Computed values

| compound | system | functional | remark | result |
|---|---|---|---|---|
| the gas-phase dissociation PbOF2 → PbOF + F | - | ωB97M-V//ωB97X-D3(BJ) | not checked against measurements | D_0 2.16 eV |
| 180° DW parallel to (10-10) in R3c LiTaO3 | the X wall | DFT (r2SCAN) | not checked against measurements | domain wall formation energy per unit area 91.8 mJ/m²; barrier to domain-wall propagation by one step, whole wall moving together 13.0 mJ/m²; change in polarization across the domain wall 121.7 μC/cm² |
| O-deficient orthorhombic Pca2_1 Hf0.5Zr0.5O2 with uncompensated vacancies on 1.56% of the O sites | (111) film, 0% biaxial strain, one Hf16Zr16O63 SQS | DFT (r2SCAN) | not checked against measurements | εr^S (static, mean) 23.7; static relative permittivity εr along the film normal at constant strain 23.9; tr(ε∞)/3 5.07; clamped static relative permittivity along a (long axis) 20.7; strain-clamped static dielectric constant εbb 25.7; κ along the polar axis c (static, fixed strain) 24.6 |
| [Co(HSO4)(H2O)5]⁺ dissolved in water | octahedral, quartet, ligand bound by 1 sulfuryl O, protonated at sulfuryl O; ligand, in any protonation state: sulfate | B3LYP-D4/C-PCM with no outer waters | - | highest vibrational wavenumber in the harmonic approximation 3826 cm⁻¹ |
| monoclinic (P21/c) Hf0.5Zr0.5O2 with Al on 6.25% of the cation sites, Sc on 6.25% of the cation sites and compensating vacancies on 3.12% of the O sites | stress-free, one quasi-random Hf14Zr14Al2Sc2O62 cell | r²SCAN+rVV10 | not checked against measurements; a more distorted form of the stress-free polar phase is lower | energy relative to the polar orthorhombic Pca2_1 phase -40.0 meV per formula unit |
| bare Mo(110) surface | reaction MoO2Cl2 → MoO2Cl* + Cl* at a full inhibitor layer of acetylacetone (enol) (bound by Hacac → C5H7O2* + ½ H2; 3.3 per nm²), 1.54 nm² surface unit cell | rev-vdW-DF2//r²SCAN+rVV10 | not checked against measurements; an unconfirmed saddle | transition-state energy referenced to the reactants at infinite separation 0.67 eV |
| gas-phase insertion Ni(tmeda)Cl2 + SiH2 → Ni(SiH2Cl)(tmeda)Cl | tmeda: tetramethylethylenediamine | ωB97X-D3(BJ) | - | Ni–Cl distance in the product (broken bond) 3.73 Å; Ni–Cl Mayer bond order in the product (broken bond) 0.03; Ni-Si distance in the product (new bond) 2.22 Å; Mayer bond order of the product's new nickel–silicon bond 0.96; Si-Cl distance in the product (new bond) 2.15 Å; Mayer bond order of the product's new silicon–chlorine bond 0.88 |
| Rb + Te system (two neutral atoms in free space) | lowest-energy electronic state found | scalar-relativistic r²SCAN | - | highest occupied molecular orbital (HOMO) energy at r = 0.3 Å -3.41 eV; highest occupied molecular orbital (HOMO) energy at r = 0.35 Å -3.59 eV; highest occupied molecular orbital (HOMO) energy at r = 0.4 Å -2.45 eV; highest occupied molecular orbital (HOMO) energy at r = 0.45 Å -3.22 eV; highest occupied molecular orbital (HOMO) energy at r = 0.5 Å -3.88 eV; highest occupied molecular orbital (HOMO) energy at r = 0.6 Å -3.68 eV |